DFT results

compound & symmetry & system & functional & remark & bulk modulus [GPa] \\
\hline
MgNi2 & Pnma & - & DFT-PBEsol & - & 129 \\
MnFe$_{3}$Co$_{3}$ & No. 42 & - & MEAM (force field) & - & 194 \\
NiNa$_{2}$Mn$_{2}$O$_{6}$ & No. 146 & - & PET-OMat-S+D3(BJ) (machine-learned potential) & - & 98 \\
SrIn6Zn4 & P-6m2 & - & DFT-r2SCAN & - & 49 \\
ordered Mg$_{0.25}$Cd$_{0.75}$S$_{0.75}$Se$_{0.25}$ & No. 69 & - & MACE-MPA-0 (machine-learned potential) & - & 67 \\
AuCo$_{5}$Sn$_{6}$ & No. 164 & - & PET-OMat-S (machine-learned potential) & - & 99 \\
BaCdO$_{2}$ & No. 123 & - & DFT-PBEsol & - & 93 \\
MgTaCo$_{2}$ & No. 225 & lattice fixed to that of MgZrCo$_{2}$ & PET-OMat-S (machine-learned potential) & - & 115 \\
V$_{4}$Nb$_{3}$ & No. 166 & - & MACE-MPA-0 (machine-learned potential) & doubtful: it relaxed to a cell whose proportions differ from the given one's by over 8% & 160 \\
Ti$_{4}$NiCu$_{3}$ & No. 25 & - & PET-OMat-S (machine-learned potential) & - & 132 \\
BaCaZnBi$_{2}$ & No. 36 & - & MACE-MPA-0 (machine-learned potential) & - & 30 \\
KScTe$_{2}$ & No. 166 & - & AM05 & - & 31 \\
Al$_{6}$SbAs$_{5}$ & No. 146 & - & DFT-r2SCAN & - & 72 \\
La$_{3}$Rh$_{2}$CdGa$_{2}$ & No. 38 & - & DFT-PBEsol & - & 72 \\
ScPdGa & No. 187 & - & SevenNet-l3i5 (machine-learned potential) & - & 108 \\
Sc$_{6}$CuTeSe & No. 190 & - & PET-OMat-S (machine-learned potential) & - & 72 \\
Ca$_{4}$PS$_{2}$Cl & No. 139 & - & PET-OMAD-S (machine-learned potential) & - & 52 \\
LaYCN$_{2}$O$_{2}$ & No. 156 & - & SevenNet-0 (machine-learned potential) & - & 109 \\
BaSrScTiO6 & F-43m & - & DFT-r2SCAN & - & 155 \\
HfZr$_{5}$Se$_{6}$ & No. 189 & - & DFT-PBEsol & - & 108 \\
Ta4W5 & P-3m1 & - & DFT-PBEsol & - & 272 \\
Co5Al6 & Immm & - & PET-OMat-S (machine-learned potential) & - & 156 \\
Sc$_{3}$Ir$_{2}$Ag$_{3}$ & No. 189 & - & DFT-PBEsol & - & 120 \\
Ti$_{2}$CoCu & No. 139 & - & PET-OMat-S (machine-learned potential) & - & 129 \\